DFT results

r²SCAN+rVV10 on rescaled r²SCAN geometries predicts that the bound Ar–vacancy pair, with the vacancy on the Co site, in cubic CoSi₂ [Fm3̄m] (remark: not checked against measurements) has a log₁₀ cv for 50% Ar trapping at 100 °C (cv in vacancies per host atom) of -21.5, a log₁₀ cv for 50% Ar trapping at 400 °C (cv in vacancies per host atom) of -11.8 and a log₁₀ cv for 50% Ar trapping at 800 °C (cv in vacancies per host atom) of -7.2.
DFT (r2SCAN) predicts that the N–Cu complex (N_As–Cu_Ga) in GaAs (charge -2, C3v symmetry, local vibrational mode: the highest of 2, 2-fold degenerate) has a harmonic vibrational frequency of 527 1/cm, a harmonic wavenumber for a supercell of 64 lattice sites with single-k-point sampling of 526 1/cm and a harmonic wavenumber after ¹⁴N → ¹⁵N isotopic substitution at the defect N atom of 510 1/cm.
r²SCAN on r²SCAN+rVV10 geometries predicts that a surface Si atom (bonded to Si and 2 Ge, and to Si of the adsorbate; 0.1 Å below the adsorbate-free surface's top heavy atom) beside the adsorbed product of the step Si-H* + SiCl4 → Si-SiCl3* + HCl on H:Si₀.₅Ge₀.₅(100)-(2×1) with both atoms of every dimer singly H-terminated (coverage 0.82 × 10¹⁴ cm⁻²) (remark: one random arrangement of the alloy; the product may have lower forms) has a Si Bader charge (ground state) of 0.42 e and a Bader charge on Si in the core-hole state, including the charge of the hole of -1.05 e.
DD-PBE0 predicts that F_O in amorphous In-Ga oxide (In:Ga = 1:1) (at the oxygen site whose three bonds to gallium measured 1.85, 1.88 and 2.04 Å before defect formation) (remark: a learned potential made the glass; not checked against measurements; one site in one model; includes a lasting rearrangement of the glass) has a Fermi level, counted upwards from the conduction band minimum, at which the ion takes two electrons and parts into a neutral O vacancy and a distant ion (charge +1) of 0.56 eV.
DFT (r2SCAN) predicts that ZrN [Fm-3m] (in tension along [221], other stresses relaxed) has a lowest phonon frequency at 22.5% tensile strain (small-supercell wavevectors, translational modes excluded, negative if imaginary) of 0.57 THz.
PBEsol on r²SCAN geometries predicts that In migration by the interstitial mechanism in TaSi2 [P6222] (remark: not checked against measurements) has an activation energy for migration in the [001] direction of 1.95 eV, a barrier to long-range 3D migration of 2.22 eV and a transition-state solution energy of In, highest saddle, vs. elemental bulk In of 7.72 eV.
rev-vdW-DF2 gives an ordered monolayer of the phosphonic acid C8H19O3P (R-PO(OH)2 → RPO3* + H2, R = octyl) on unmodified iridium (111) (2-molecule cell, 4.49 molecules/nm²) (remark: this kind of calculation missed its lab check; such tilts were far too large) an average angle between the molecular tails and the surface normal of 39 °.
DFT (LDA) predicts that monoclinic ZrO₂ of space group P21/c doped with Y (12.5% of cation sites) and Si (6.25% of cation sites), compensated by vacancies on 3.12% of O sites (0 GPa, Zr₂₆Y₄Si₂O₆₂ quasirandom supercell, single configuration) (remark: not checked against measurements; the monoclinic phase is strongly distorted) has a one third of the trace of the optical dielectric tensor of 4.93.